formula, space group, case, functional, remark, E_surf [J/m2]
Sc3FeC4, "Immm, no. 71", "(010) facet, 8.6 Å film", HSE, doubtful: it includes the strain energy of another functional's geometry, 2.34
Sr2Ni3, "P-3m1, no. 164", "(10-10) facet, 7.0 Å film", WC, -, 1.56
BaPdIn, "C2/m, no. 12", "(001) facet, 11.4 Å film", r²SCAN, -, 0.45
Ga3Al2PAs4, "Cm, no. 8", "(010) facet, 4.0 Å film", r²SCAN+D3(BJ)-ATM, -, 0.75
NbRhNi2, "Pmmn, no. 59", "(100) facet, 8.5 Å film", SOGGA, doubtful: it includes the strain energy of another functional's geometry, 2.66
LiCdBO3, "P-1, no. 2", "(110) facet, 13.1 Å film", r²SCAN+D3(BJ), doubtful: it includes the strain energy of another functional's geometry, 1.16
KBiTe2, "R-3m, no. 166", "(10-10) facet, 6.5 Å film", LDA, doubtful: it includes the strain energy of another functional's geometry, 0.58
TiNbNi2Zn2, "P-3m1, no. 164", "(10-10) facet, 14.7 Å film", PET-OMat-S (machine-learned potential), -, 2.02
IrRhNi2Al4, "R-3m, no. 166", "(11-20) facet, 4.2 Å film", GGA-PBEsol, -, 1.93
Cd3ZnSTe3, "R3m, no. 160", "(11-20) facet, 11.0 Å film", r²SCAN, -, 0.26
Ti2MoAu, "P4/mmm, no. 123", "(110) facet, 4.5 Å film", r²SCAN+SOC, -, 1.98
CaB2C2, "I4/mcm, no. 140", "(100) facet, 5.3 Å film", GGA-PBEsol, -, 2.61
Cu2HfSe3, "C2/m, no. 12", "(110) facet, 7.5 Å film", r²SCAN, -, 0.53
In4GaTe3Se2, R3m, "(010) surface, 6.3 Å film", PET-MAD-S 1.6 (machine-learned potential), -, 0.25
CdHg4Se2Te3, "R3m, no. 160", "(11-20) facet, 4.5 Å film", MACE-MPA-0 (machine-learned potential), -, 0.08
BeH2, "I-42d, no. 122", "(110) facet, 11.1 Å film", LDA, doubtful: it includes the strain energy of another functional's geometry, 1.07